First-principles data

* m-hafnium dioxide, fluorine–vacancy defect pair (F$_{O}$–V$_{O}$), O sites: CN = 4 to Hf, d$_{avg}$ = 2.20 Å, and CN = 3 to Hf, d$_{avg}$ = 2.08 Å, M = 0 μB (q = +1), 1 μB (q = 0): DD-r2SCAN (remark: the host also self-traps holes; such values missed their lab check) emission width at 0 K (hole capture at charge 0) 0.48 eV
* 4H-silicon carbide (P6$_3$mc), carbon divacancy (V$_{C}$–V$_{C}$), both defects at cubic (k) sites of the C sublattice, net magnetic moment 1 μB when the charge is -1 and 0 μB when it is -2: HSE06 (remark: such values missed their lab check) emission width at 0 K (hole capture at charge -2) 0.35 eV
* c-silicon, tin–vacancy pair (Sn$_{Si}$–V$_{Si}$), spin-polarized, total moment 2 μB at charge state 0 and 1 μB at charge state -1: r2SCAN (remark: it has rearranged away from the named sites; the spin is unsure; such values missed their lab check) emission width at 0 K (electron capture at charge 0) 0.07 eV, emission width at 0 K (hole capture at charge -1) 0.07 eV
* monoclinic zirconium oxide (P2$_1$/c), chromium-for-zirconium substitution, spin-polarized, total moment 0 μB at charge state +2 and 1 μB at charge state +1: HSE06 (remark: the same atoms are lower as another defect; the spin is unsure; a lower electronic state was found; such values missed their lab check) emission width at 0 K (electron capture at charge +2) 0.54 eV
* hexagonal gallium(III) nitride, ruthenium interstitial, spin-polarized, total moment 0 μB at charge state +2 and 1 μB at charge state +1: DD-r2SCAN (remark: one charge is never the lowest (negative U); such values missed their lab check) emission width at 0 K (hole capture at charge +1) 0.46 eV
* beta-silicon nitride, antisite nitrogen on the silicon sublattice, spin-polarized, total moment 1 μB at charge state -4 and 0 μB at charge state -5: r2SCAN (remark: one charge is never the lowest (negative U); the same atoms are lower as another defect; an unsure charge correction; such values missed their lab check) emission width at 0 K (hole capture at charge -5) 0.45 eV
* β-Ga2O3 (C2/m), Cr on Ga's site, on the Ga site with 4 O neighbours at a mean 1.84 Å, net spin 0 μB at charge +3 and 1 μB at charge +2: r2SCAN (remark: a lower electronic state was found; one charge would lose its carrier to a band; such values missed their lab check) emission width at 0 K (electron capture at charge +3) 0.54 eV
* α-quartz SiO2 (P3221), As on Si's site next to a vacancy of O, net spin 1 μB at charge +2 and 0 μB at charge +1, in a metastable form at charge +1: DD-r2SCAN (remark: it has rearranged away from the named sites; an unsure charge correction; such values missed their lab check) emission width at 0 K (electron capture at charge +2) 0.69 eV, emission width at 0 K (hole capture at charge +1) 0.62 eV
* α-aluminium oxide, chromium-for-aluminum substitution, spin-polarized, total moment 4 μB at charge state -1 and 5 μB at charge state -2: HISS (remark: such values missed their lab check) emission width at 0 K (hole capture at charge -2) 0.66 eV